Calculations on an adlayer of CH3C on Al/Cu-terminated θ-CuAl2(101) (1.41 nm² cell) with RPBE//rev-vdW-DF2 (remark: not checked against measurements; the surface itself rearranges; at best metastable in rev-vdW-DF2) yield a ΔEf per adsorbate at 7.1 nm^-2 vs. CH4(g) and H2(g), mean of 3.05 eV.

With optB88-vdW//rev-vdW-DF2, we obtain for an adlayer of CH3O on Al-terminated D023-ZrAl3(110) (1.47 nm² cell) (remark: not checked against measurements; the surface itself rearranges; at best metastable in rev-vdW-DF2; may be far too high, as forms that rebuild the surface were set aside) a ΔEf per adsorbate at θ = 12.2 nm⁻² (ref. CH4(g), H2O(g), H2(g)) of -0.15 eV and a ΔEf per adsorbate at θ = 16.3 nm⁻² (ref. CH4(g), H2O(g), H2(g)) of 0.83 eV.

With r²SCAN+rVV10//rev-vdW-DF2, we obtain for CH overlayer on Ir(100) (supercell area of 1.19 nm²) (remark: the surface itself rearranges; a forced packing, past saturation) a ΔEf per adsorbate at 14.3 nm^-2 vs. CH4(g) and H2(g), mean of 1.38 eV.

With RPBE//rev-vdW-DF2, we obtain for an adlayer of dmap on Al-terminated Ni2Al3(10-11) (1.21 nm² cell, dmap: 1-dimethylamino-2-propoxide) (remark: not checked against measurements; lies above a mixture of thinner and denser layers in rev-vdW-DF2) a mean formation energy per adsorbate at 3.3 per nm², referenced to CH4(g), H2O(g), NH3(g) and H2(g) of 5.37 eV.